| crystal | symmetry | system | functional | remark | result |
|---|---|---|---|---|---|
| stannite Cu2HgSnSe4 | I-42m | Li on Sn's site | a hydrogen-like model (on r²SCAN's band mass) | a hydrogen-like estimate | E_C − E_D (HSE06) 0.01 eV; HSE06 ionization energy of the deepest defect level, measured from the nearer band edge 0.01 eV |
| Cd2SnSiP4 | I-4 | Ru on Cd's site | the study of a defect in HSE06 (with r²SCAN's lattice and size correction) | - | E_C − E_D (HSE06) 1.48 eV; acceptor transition level of the defect above the valence band maximum (HSE06) 1.33 eV; HSE06 ionization energy of the deepest defect level, measured from the nearer band edge 0.64 eV |
| Mg2CdSe3 | Cc | As on Mg's site | the study of a defect in HSE06 (with r²SCAN+rVV10's lattice and size correction) | - | E_C − E_D (HSE06) 0.80 eV; acceptor transition level of the defect above the valence band maximum (HSE06) 2.54 eV; HSE06 ionization energy of the deepest defect level, measured from the nearer band edge 0.80 eV |
| BiSbTe3 | #10 | Ni_i defect | the study of a defect in HSE06 (with r²SCAN+rVV10's lattice and size correction) | - | E_C − E_D (HSE06) 0.20 eV; HSE06 ionization energy of the deepest defect level, measured from the nearer band edge 0.20 eV |
| Ca3MgO4 | #65 | Ga_Mg defect | the study of a defect in HSE06 (with r²SCAN's lattice and size correction) | - | E_C − E_D (HSE06) 1.71 eV; acceptor transition level of the defect above the valence band maximum (HSE06) 3.94 eV; HSE06 ionization energy of the deepest defect level, measured from the nearer band edge 1.71 eV |
| SrAl2O4 | P63 | Mo on Al's site | the study of a defect in HSE06 (with r²SCAN's lattice and size correction) | - | E_C − E_D (HSE06) 1.48 eV; acceptor transition level of the defect above the valence band maximum (HSE06) 5.24 eV; HSE06 ionization energy of the deepest defect level, measured from the nearer band edge 2.79 eV |
| Sc2TiO5 | #36 | Ti_Sc defect | the study of a defect in HSE06 (with r²SCAN's lattice and size correction) | - | E_C − E_D (HSE06) 1.15 eV; HSE06 ionization energy of the deepest defect level, measured from the nearer band edge 1.15 eV |
| YSc5N6 | C2/m | Se on N's site | a hydrogen-like model (on r²SCAN's band mass) | a hydrogen-like estimate | E_C − E_D (HSE06) 0.00 eV; HSE06 ionization energy of the deepest defect level, measured from the nearer band edge 0.00 eV |
| indium monofluoride (InF) | #57 | Cl_i defect | the study of a defect in HSE06 (with r²SCAN+rVV10's lattice and size correction) | - | E_C − E_D (HSE06) 0.33 eV; acceptor transition level of the defect above the valence band maximum (HSE06) 0.61 eV; HSE06 ionization energy of the deepest defect level, measured from the nearer band edge 0.33 eV |
| LiBaSb | #194 | V_Sb defect | a hydrogen-like model (on r²SCAN+rVV10's band mass) | a hydrogen-like estimate | E_C − E_D (HSE06) 0.01 eV |
| X2-lutetium orthosilicate | - | Mo_Lu defect | the study of a defect in HSE06 (with r²SCAN's lattice and size correction) | - | E_C − E_D (HSE06) 3.12 eV; acceptor transition level of the defect above the valence band maximum (HSE06) 5.88 eV; HSE06 ionization energy of the deepest defect level, measured from the nearer band edge 3.11 eV |
| KHoO2 | #166 | Nb_Ho defect | the study of a defect in HSE06 (with r²SCAN's lattice and size correction) | 4f levels left out | E_C − E_D (HSE06) 1.45 eV; acceptor transition level of the defect above the valence band maximum (HSE06) 4.70 eV; HSE06 ionization energy of the deepest defect level, measured from the nearer band edge 2.23 eV |
| zinc cyanamide (ZnCN2) | #122 | Ni_i defect | the study of a defect in HSE06 (in r²SCAN's lattice) | - | E_C − E_D (HSE06) 2.01 eV; acceptor transition level of the defect above the valence band maximum (HSE06) 3.96 eV; HSE06 ionization energy of the deepest defect level, measured from the nearer band edge 2.01 eV |
| BiInTe3 | #11 | Ge_Bi defect | the study of a defect in HSE06 (in r²SCAN+rVV10's lattice) | - | E_C − E_D (HSE06) 0.31 eV; acceptor transition level of the defect above the valence band maximum (HSE06) 0.39 eV; HSE06 ionization energy of the deepest defect level, measured from the nearer band edge 0.31 eV |
| GaAlSe3 | #9 | Cl_Se defect | the study of a defect in HSE06 (with r²SCAN+rVV10's lattice and size correction) | - | E_C − E_D (HSE06) 0.73 eV; acceptor transition level of the defect above the valence band maximum (HSE06) 1.80 eV; HSE06 ionization energy of the deepest defect level, measured from the nearer band edge 0.73 eV |
| germanium(II) oxide (GeO) | #19 | Ni_i defect | the study of a defect in HSE06 (with r²SCAN's lattice and size correction) | - | E_C − E_D (HSE06) 0.66 eV; HSE06 ionization energy of the deepest defect level, measured from the nearer band edge 0.66 eV |